DFT results

| formula | space group | case | method | remark | surface energy referenced to the bulk and molecular H<sub>2</sub> [J/m2] |
|---|---|---|---|---|---|
| (111) germanium-I surface | - | slab thickness 16.4 Å, H-passivated | PBE | doubtful: it includes the strain energy of another functional's geometry | 0.281 |
| (10-10) wurtzite Si<sub>0.5</sub>Ge<sub>0.5</sub> surface | P6<sub>3</sub>mc | slab thickness 10.1 Å, H-passivated | PBEsol | doubtful | 0.254 |